First-principles data

* monoclinic hafnium(IV) oxide in P2_1/c, #14, C_{O}–Y_{Hf} complex, charge 0, spin 1/2, on the O site with 3 Hf at a mean 2.08 Å, about C1 symmetry, nucleus: O with 1 C at 1.47 Å and 3 Hf at 2.22 Å, 1.47 Å from the atom with the most spin: r²SCAN on HSE06 geometries nuclear quadrupole coupling constant of ¹⁷O -7.50 MHz, ∫(ρ↑ − ρ↓) dV over the atom's Voronoi cell 0.069 electrons
* α-aluminum(III) oxide, Hf_{Al}–Y_{Al} complex, charge 0, spin 1/2, about C3 symmetry, nucleus: O with 3 Al at 1.81 to 1.96 Å and 1 Y at 2.09 Å, 4.05 Å from the atom with the most spin, mean of 3 alike: r²SCAN on HSE06 geometries nuclear quadrupole coupling constant of ¹⁷O 3.32 MHz, ∫(ρ↑ − ρ↓) dV over the atom's Voronoi cell 0.008 electrons
* monoclinic ZrO2 in P21/c, Si on Zr's site next to Sr on Zr's site, charge -1, spin 1/2, about C1 symmetry, nucleus: O with 1 Si at 1.69 Å, 1 Zr at 2.18 Å and 1 Sr at 2.56 Å, 2.11 Å from the atom with the most spin: r²SCAN on HSE06 geometries (remark: this charge is never the stable one) nuclear quadrupole coupling constant of ¹⁷O 5.35 MHz, ∫(ρ↑ − ρ↓) dV over the atom's Voronoi cell 0.306 electrons